Calculated properties

1. BaSrIn4P4 (P-3m1): PET-OMat-S (machine-learned potential) (remark: without LO-TO splitting) ω_max(Γ) 272 cm⁻¹
2. B1 C2 Li2 (I4/mmm): SevenNet-l3i5 (machine-learned potential) (remark: without LO-TO splitting) ω_max(Γ) 1142 cm⁻¹
3. 1T-NbSe2, biaxial ε∥ = -1.5%, (0001) plane: optB88-vdW (remark: without LO-TO splitting) ω_max(Γ) 301 cm⁻¹
4. S4 Sn1 Ta1, two-dimensional (2D) nanosheet: DFT-PBE (remark: without LO-TO splitting) ω_max(Γ) 331 cm⁻¹
5. TaRuRhCo (Pmmm), -3% uniaxial strain along [010]: PET-OMat-S (machine-learned potential) (remark: without LO-TO splitting) ω_max(Γ) 227 cm⁻¹
6. SnSe, sheet: DFT-PBE (remark: without LO-TO splitting) ω_max(Γ) 193 cm⁻¹
7. Mo1 Na2 O6 Sn1 (R-3): PET-MAD-S 1.6+D3(BJ) (machine-learned potential) (remark: without LO-TO splitting) ω_max(Γ) 894 cm⁻¹
8. CsRbCl2 (P4/mmm): PBE+D3(BJ) (remark: without LO-TO splitting) ω_max(Γ) 131 cm⁻¹
9. As1 Br1 Mg2 (R3m), external pressure of 4 GPa: DFT-PBE (remark: without LO-TO splitting) ω_max(Γ) 355 cm⁻¹
10. ordered Mg0.5Zn0.5O (P-4m2): DFT-PBE (remark: without LO-TO splitting) ω_max(Γ) 517 cm⁻¹
11. As1 Br1 Na1 Y1 (P4/mmm): DFT-PBEsol (remark: without LO-TO splitting) ω_max(Γ) 187 cm⁻¹
12. Hf1 Si8 Ti2 V1 (C222): PET-MAD-S 1.6 (machine-learned potential) (remark: without LO-TO splitting) ω_max(Γ) 422 cm⁻¹
13. Ga1 O8 Sc3 Zn2 (R-3m), using the Zn2GaAl3O8 cell parameters: DFT-PBEsol (remark: without LO-TO splitting) ω_max(Γ) 798 cm⁻¹
14. Br6 Cs2 Se1 (Fm-3m), uniaxial strain ∥ [111]: +2.4%: DFT-PBEsol (remark: without LO-TO splitting) ω_max(Γ) 220 cm⁻¹
15. In1 Sr1 (Pm-3m): DFT-PBEsol (remark: without LO-TO splitting) ω_max(Γ) 113 cm⁻¹
16. C1 Sn1 (P63/mmc): rev-vdW-DF2 (remark: without LO-TO splitting) ω_max(Γ) 704 cm⁻¹